With r2SCAN+rVV10 with HSE06 band edges, we obtain for Fm-3m CdF<sub>2</sub>(110) with a Pm-3m NbRh<sub>3</sub>(110) overlayer (remark: this method failed a lab check: a barrier's change between two metals on one substrate) an electron barrier of 0.254 eV and a hole barrier of 4.97 eV.

With r2SCAN+rVV10, we obtain for the I4/mcm Ta<sub>2</sub>Ni(110)/Fddd TiSi<sub>2</sub>(010) interface a work of separation of 5.48 J/m², a shortest distance across of 2.28 Å and a contact potential of -0.152 eV.

With r2SCAN+rVV10 with HSE06 band edges, we obtain for the P3<sub>1</sub>21 GaPO<sub>4</sub>(0001)/Fd-3m Si(111) heterojunction a valence offset (film less substrate) of -4.32 eV and a conduction offset (film less substrate) of 1.28 eV.

Calculations on BaCdAsF in P4/nmm with r2SCAN+rVV10 yield a volume of 23.0 Å³/atom.